Calculated properties

With TASK, we obtain for P substituting for Te (site 3 of 3) in MgTe (space group R3m) (1 in 12) (remark: doubtful: the moment doesn't fit the electron count, so bands are partly filled on this k-mesh) a total spin moment ms of the cell of 0.844 μB and a maximum local spin moment of 0.202 μB.

Calculations on a neutral H monovacancy (2-fold site) in CrRb2H5 (space group P4/mmm) (calculated in a cell of 32 atoms) with DFT-r2SCAN (remark: not the ground state) yield a total spin moment ms of the cell of 13 μB and a maximum local spin moment of 2.576 μB.